r2SCAN+rVV10 predicts that a C atom (in a molecule with no bond to the surface; bonded to 3 C) of intact adsorbed benzaldehyde on hydroxylated α-cristobalite SiO2(101) (single silanols, 4.9 OH/nm²) (coverage 0.61 per nm²) has a minimum bond distance r_min(C–C) of 1.40 Å, a C-C bond length (max) of 1.45 Å and a vertical position with respect to the top non-H surface atom prior to adsorption of 1.9 Å.

r2SCAN+rVV10 gives a C atom (in C5H3F6O2; bonded to 2 C and O) of reacted hexafluoroacetylacetone (enol) (turned into C5H3F6O2 (with H from the slab, on Si)) on H–Si(111) (one Si–H bond per top-layer atom) (coverage 0.87 per nm²) (remark: other products may be lower) a minimum bond distance r_min(C–C) of 1.34 Å, a C-C bond length (max) of 1.51 Å, a bond length d(C-O) of 1.34 Å and a vertical position with respect to the top non-H surface atom prior to adsorption of 3.6 Å.